Computed values

When a neutral calcium-site vacancy in SnCa2Te3 (space group I4/mmm) (under calcium-rich conditions) is calculated with r2SCAN, the defect formation energy is 3.71 eV.

When the (111) surface of Pt5TaSi (space group P4/mmm) is calculated with r2SCAN, the WF is 5.02 eV.

When 2H-AlCuO2 (temperature: 300, carriers: electrons, doping: 19) is calculated with r2SCAN, the longitudinal elastic modulus (AMSET input) is 307 GPa.

We ran PBE0 on WHf7Sr16O32 (space group P2/m) and found that its density is 6.57 g/cc and its formation energy ΔEcp relative to the most competing phases is 31 meV per atom.